compound  space group  system  functional  enthalpy of formation [eV per atom]
trigonal BaAlO2(O2)  P-3m1  -  r2SCAN  -2.26
monoclinic KAl2SbO6  C2/m  nonmagnetic calculation  r2SCAN  -2.48
monoclinic Sc5C2  C2/m  -  r2SCAN  -0.48
trigonal Sr3As4O12I2  P-3  -  r2SCAN+rVV10  -1.98
triclinic CoSc2VN4  P-1  -  HSE06  -1.26
trigonal LaTiAs2  P3  -  r2SCAN+rVV10  -1.34
triclinic IrWSe5  P-1  -  r2SCAN+rVV10  -0.40
orthorhombic Cu7O3  Pmmm  -  r2SCAN  -0.43
SrCaFe2As3P  Pm  -  r2SCAN  -0.78
rhombohedral Ca2Ge3O8  R-3m  -  r2SCANh  -2.32
orthorhombic Be2CON2  Pmc21  -  r2SCAN+rVV10  -1.42
orthorhombic ordered Mg0.6Zn0.4O  Cmc21  -  r2SCAN  -2.38
orthorhombic CaRu2Se5  Cmc21  -  r2SCAN  -0.92
monoclinic Ir4Ge3  P21/m  -  r2SCAN  -0.25
TiIr2O7  C2/m  -  r2SCAN+rVV10  -1.50
monoclinic TaCo4Ge4  P21  -  r2SCAN  -0.15
BaCuGaP2  Imma  -  r2SCAN  -0.74
orthorhombic Ag2TaSbO6  Imma  -  r2SCAN+rVV10  -1.70
trigonal Rh5AuC4  P3  -  r2SCAN  0.08
tetragonal FeAlSi  P4/nmm  -  r2SCAN  -0.17
SrLa3Y3HfO12  P1  -  r2SCAN  -3.72
monoclinic Ca2GaSnN3  Cm  -  r2SCAN  -0.73
Y5Ge  Pnma  -  r2SCAN  -0.35
triclinic Sc2WTe5  P1  -  r2SCAN+rVV10  -0.90